DFT results

Within r2SCAN+rVV10, a short-circuited SrRuO₃/BaTiO₃/SrRuO₃ (001) capacitor with a tetragonal P4mm film and RuO₂-terminated electrodes (17 cation planes thick, ending in BaO, at -3% biaxial strain, cubic perovskite SrRuO3 strained to fit the film, abrupt single-domain model, at the interface that the polarization points away from) (remark: not checked against measurements) is found to have an areal density of contacts from the film's O to the electrode's Ru of 6.8 per nm², a shortest length of contacts from the film's O to the electrode's Ru of 1.97 Å, a mean length of contacts from the film's O to the electrode's Ru of 1.97 Å, an areal density of contacts from the film's Ba to the electrode's O of 27.0 per nm², a shortest length of contacts from the film's Ba to the electrode's O of 2.94 Å and a mean length of contacts from the film's Ba to the electrode's O of 2.94 Å.
Within r2SCAN+rVV10, an orthorhombic (Pca2_1) Hf₀.₅Zr₀.₅O₂(111) ferroelectric capacitor with Ru(0001) electrodes at zero bias (6 cation planes thick, ordered alloy, hcp Ru strained to fit the film, abrupt single-domain model, polarization counted from cubic fluorite, with Y in place of all the outermost cations and 1/2 O removed for each outermost cation at its top interface, polarized toward the top interface, at the interface that the polarization points away from) (remark: not checked against measurements) is found to have an areal density of contacts from the film's O to the electrode's Ru of 11.0 per nm², a shortest length of contacts from the film's O to the electrode's Ru of 1.98 Å, a mean length of contacts from the film's O to the electrode's Ru of 2.18 Å, an areal density of contacts from the film's Zr to the electrode's Ru of 17.7 per nm², a shortest length of contacts from the film's Zr to the electrode's Ru of 2.96 Å and a mean length of contacts from the film's Zr to the electrode's Ru of 3.44 Å.